DFT results

compound & space group & system & theory & remark & result \\
\hline
Nb4W3 intermetallic & R-3m & substitutional tantalum impurity at the niobium site (TaNb) (next to 5 Nb and 3 W), 1 in 16 & optB88-vdW & - & D(E) averaged from about 0.4 eV below to about 0.4 eV above E_F 0.841 states/eV per atom \\
WRu2Zn & Fm-3m & (110) surface, 4.3 Å film & vdW-DF3-opt1 & - & E_vac − E_F 5.06 eV \\
KNaTaNbO6 & Pmmm & - & rMGGAC & - & electron effective mass 0.43 m0 \\
Sb4TeSe3Br4 & P3m1 & - & DFT (LDA) & - & volume 29.0 Å3/atom \\
CrAl3 intermetallic & P63/mmc & (0001)-oriented surface, 4.5 Å film & DFT-r2SCAN & doubtful & E_vac − E_F 4.36 eV \\
Pb5S2Se3 & C2/m & substitutional aluminum impurity at the lead site (AlPb) (next to 6 Se), 1 in 15 & DFT-r2SCAN & - & calculated largest gap near E_F 0.795 eV; calculated E_LUMO − E_HOMO 0.000 eV \\
Ir4Pt5 intermetallic & I4/mmm & neutral vacant platinum site (VPt) (next to 6 Ir and 6 Pt), 27-atom cell, Ir-rich & r²SCAN+D3(BJ) & - & ΔE_f 1.15 eV \\
Y2Ir3Zn intermetallic & R-3m & neutral vacant iridium site (VIr), 24-atom cell & DFT (LDA) & - & D(E) averaged from about 0.4 eV below to about 0.4 eV above E_F 0.681 states/eV per atom \\
CuAsO4 & C2/c & - & MACE-MPA-0 (machine-learned potential) & - & modulus of rigidity (Hill average) 17.28 GPa; E_VRH 41.09 GPa; VRH Poisson's ratio 0.189 \\
gamma-LiFeO2 & I41/amd & (001) surface, 6.1 Å film & DFT-PBEsol & - & E_vac − E_F 4.46 eV \\
FeRh2Co intermetallic & I-4m2 & neutral vacant rhodium site (VRh) (site 2 of 2), 32-atom cell, from the pure elements & MACE-MPA-0 (machine-learned potential) & - & ΔE_f 1.85 eV \\
Al2PAs & P-6m2 & substitutional sulfur impurity at the arsenic site (SAs), 1 in 9 & PET-OMat-S (machine-learned potential) & - & energy of substitution -1.30 eV \\
LaPTe & Pnma & (010)-oriented surface, 8.0 Å film & DFT-HSE06 & - & ionisation energy 4.71 eV \\
TaW intermetallic & P-1 & neutral interstitial nitrogen (N_{i}), 32-atom cell & SG4 & - & D(E) averaged from about 0.4 eV below to about 0.4 eV above E_F 0.595 states/eV per atom \\
La3IrPt intermetallic & C2/m & - & MACE-MPA-0 (machine-learned potential) & - & ΔE_f -0.84 eV atom⁻¹ \\
calcium yttrium telluride (CaY2Te3) & Immm & - & DFT-PBEsol & - & volume 28.8 Å3/atom \\
SnGe7SeTe7 & P1 & substitutional antimony impurity at the germanium site (SbGe) (site 4 of 7), 1 in 14 & DFT-HSE06 & - & calculated largest gap near E_F 0.290 eV; calculated E_LUMO − E_HOMO 0.000 eV \\
gallium aluminum nitride (GaAl3N4) & P-4m2 & neutral vacant aluminum site (VAl) (site 2 of 2), 32-atom cell, from the pure elements & TM & doubtful: it includes the strain energy of another functional's geometry & ΔE_f 8.35 eV \\
lanthanum tin chloride (La5Sn3Cl) & P63/mcm & substitutional carbon impurity at the chlorine site (CCl), 1 in 4 & DFT-r2SCAN & - & D(E) averaged from about 0.4 eV below to about 0.4 eV above E_F 0.645 states/eV per atom \\
strontium tin oxide (Sr4SnO6) & R-3c & - & MN15 & - & median optical excitation energy 12.05 eV \\
Zr3In2Al & P4/mmm & (110) surface, 6.5 Å film & r²SCAN+SOC & - & D(E) averaged from about 0.2 eV below to about 0.2 eV above E_F 1.013 states/eV per atom \\
Zr2NbIn intermetallic & - & (110)-cut slab, about 12 Å thick, with Al for the outermost In & DFT-PBEsol & - & E_vac − E_F 4.20 eV \\
Ga2TeS & C2/m & sheet, 2 layers & HSE06+D3 & - & avg. NN distance r_NN 2.422 Å; distance between the outermost atomic planes 13.69 Å; average interlayer spacing 8.472 Å \\
SrAu2Cu & R-3m & (10-10) surface, 3.8 Å film & DFT-HSE06 & doubtful & D(E) averaged from about 0.2 eV below to about 0.2 eV above E_F 0.477 states/eV per atom \\
Cd4SeTe3 & Pc & neutral cadmium-on-tellurium antisite defect (CdTe) (site 3 of 3), 32-atom cell & DFT-PBEsol & - & mean outward NN displacement Δr around the defect -0.049 Å; maximum host-atom displacement 0.807 Å \\
A15 Mo3Ge & Pm-3n & Sb substituting for Ge, 1 in 8 & DFT-PBEsol & - & energy of substitution 1.18 eV \\
titanium iron aluminum silicide (Ti3FeAl3Si2) & P31m & neutral iron-on-titanium antisite defect (FeTi), 27-atom cell & BEEF-vdW & - & D(E) averaged from about 0.4 eV below to about 0.4 eV above E_F 0.689 states/eV per atom; spin polarisation near the Fermi level -13.51 %; maximum spin magnetic moment on a single atom 2.178 μB \\
titanium niobium boride (TiNb2B2) & P4/mbm & (100)-oriented surface, 12.2 Å film & mBEEF & - & E_vac − E_F 3.60 eV \\
PtAg3 intermetallic & Pm-3m & substitutional gold impurity at the platinum site (AuPt), 1 in 8 & DFT-HSE06 & - & energy of substitution -0.25 eV \\
indium tantalum vanadium oxide (In6TaVO8) & Pmm2 & - & vdW-DF-C09 & - & volume 18.6 Å3/atom \\
cadmium gallium aluminum oxide (CdGa5Al5O16) & Cm & substitutional tin impurity at the gallium site (SnGa) (site 3 of 4), 1 in 5 & DFT-PBEsol & - & calculated largest gap near E_F 1.861 eV; calculated E_LUMO − E_HOMO 0.000 eV \\
platinum nickel oxide (Pt3NiO8) & - & nanosheet & HISS & - & electron affinity (EA) 6.50 eV \\